Simulation summary

Q: What does PBEsol + dilute-defect thermodynamics give for Al2Ti in Cmmm, #65 (Al-rich by 0.2 at.%, lattice parameter a smaller than b) (remark: the same calculation in r2SCAN missed its lab check on diffusion in compounds)?
A: The Q_eff for Al vacancy-mediated diffusion, ∥ b, 300 °C (E_f + E_m) is 3.69 eV, the Q_eff for Ti vacancy-mediated diffusion, ∥ b, 300 °C (E_f + E_m) is 3.04 eV, the E_a = E_f + E_m for diffusion along [010] mediated by Ti antisite-vacancy pairs at 300 °C, effective value is 6.00 eV and the effective Arrhenius activation energy at 300 °C for interstitial diffusion of Al along [010], defect formation included is 5.27 eV.

Q: What does scalar-relativistic PBE0 give for a free pair of neutral lithium and cobalt atoms (lowest state identified, atoms colliding head-on, vs. initial relative kinetic energy) (remark: not checked against measurements)?
A: The r_min(E = 1 eV) is 1.531 Å, the r_min(E = 3 eV) is 1.330 Å, the r_min(E = 10 eV) is 1.052 Å, the r_min(E = 30 eV) is 0.829 Å, the r_min(E = 100 eV) is 0.605 Å and the r_min(E = 300 eV) is 0.4156 Å.

Task: estimate the r2SCAN+rVV10 result for the reaction Ru(C6H6)(chd) → C12H13Ru* + H* (by C-H scission; Ru(C6H6)(chd) = (benzene)(1,3-cyclohexadiene)ruthenium) on bare Co(0001) surface (cell footprint 0.84 nm²) (remark: this method missed its lab check on barriers; a higher saddle may lie on the way; crowded by its periodic images).
Answer: apparent barrier (transition state vs. separated reactants) -1.08 eV

Task: estimate the RPBE result for F in an interstitial site at the commensurate Al3Sc(111)/TaN(0001) interface, TaN in the WC-type structure with Ta termination (area per solute 0.87 nm², supercell with 1:4 surface cells, rotation angle 0°, in-plane strains in TaN of -1.6% and -1.6%) (remark: the same calculation in r2SCAN missed its lab check; an idealized interface, with no sites tried inside the TaN; the conductor would break within itself first).
Answer: Δ(2γ_int) per solute atom in the Rice-Wang model, solute on the Al3Sc fracture surface (negative = embrittling) -2.24 eV

Q: What does ωB97M(2)//PBE0-D3(BJ) give for the gas-phase reaction S(OMe)2 → S(OMe) + OMe (remark: not checked against measurements)?
A: The bond dissociation energy at 298 K (as an enthalpy) is 269.3 kJ mol⁻¹.

Task: estimate the a collision-limit estimate on PBE0-D3(BJ) result for the gas-phase reaction GeMeCl3 → GeMeCl2 + Cl (remark: not checked against measurements).
Answer: upper limit of log10 k∞ (k∞ in s⁻¹) at 200 °C -25.1, upper limit of log10 k∞ (k∞ in s⁻¹) at 300 °C -17.6 and upper limit of log10 k∞ (k∞ in s⁻¹) at 400 °C -12.4

Q: What does RPBE on rescaled rev-vdW-DF2 geometries give for Si in place of one Ni atom 4.4 Å below the Ni-terminated δ-Ni2Si(100) surface (axes b < a < c) (remark: the same calculation in rev-vdW-DF2 missed its lab check on pure metals; the clean slab may be magnetic)?
A: The Si_Ni defect formation energy (μ_Si from solid Si, μ_Ni from ferromagnetic bulk Ni) is 1.43 eV.

Q: What does DFT (PBEsol) give for P42/nmc-phase Hf0.5Zr0.5O2 whose cation sites are 6.25% Mn and whose O sites are 3.12% vacant, the vacancies compensating the dopant (zero pressure, one Hf15Zr15Mn2O62 SQS) (remark: not checked against measurements)?
A: The shortest axis of the pseudocubic unit cell is 5.064 Å, the median of the three pseudocubic lattice parameters is 5.066 Å and the pseudocubic long-axis length is 5.146 Å.

Task: estimate the r2SCAN+rVV10 result for tricarbonyl(trimethylenemethane)ruthenium adsorbed on a full inhibitor layer of butanal (bound by butanal → C4H7O* + H*; 3.8 per nm²), less one molecule per cell, on bare TiSi2 (C54) (001) (cell footprint 1.57 nm²) (remark: the inhibitors move aside, over an unknown barrier; the slab has a lower form).
Answer: shortest distance from the molecule's H to an inhibitor's O 2.29 Å, height of the precursor Ru atom above the topmost heavy atom of the undisturbed layer 0.9 Å and total Bader charge of the adsorbed molecule -0.03 e

Q: What does B2GP-PLYP-D3(BJ)//ωB97X-D3(BJ) give for the dissociative attachment process e + IrH2Cl → Cl + IrH2⁻ in the gas phase (remark: not checked against measurements; a ground state's spin is unsure)?
A: The thermochemical threshold at 0 K is 2.39 eV.

Task: estimate the r2SCAN+rVV10 result for amorphous SiO2 bearing 4.1 Si-CH3 per nm², with adsorbed MoOCl4 (molecularly adsorbed at 0.69 per nm²) (remark: one small patch, and a learned potential made the glass).
Answer: shortest non-bonded adsorbate Mo to surface H distance 3.25 Å, largest Δd(Mo-Cl) on adsorption 0.017 Å and largest Δd(Mo-O) on adsorption 0.002 Å

Q: What does PBEsol + a Boltzmann size-effect model give for AlB2-type B2Mg (monocrystalline, zero surface specularity, mean over crystallographic orientations) (remark: not checked against measurements; its bulk resistivity comes from a calculation that missed its lab check; the phonons aren't converged)?
A: The resistivity at 295 K for a film thickness of 5 nm is 14.2 uOhm cm, the resistivity at 295 K for a film thickness of 10 nm is 10.2 uOhm cm, the resistivity at 295 K for a film thickness of 20 nm is 7.97 uOhm cm and the resistivity at 295 K for a film thickness of 50 nm is 6.51 uOhm cm.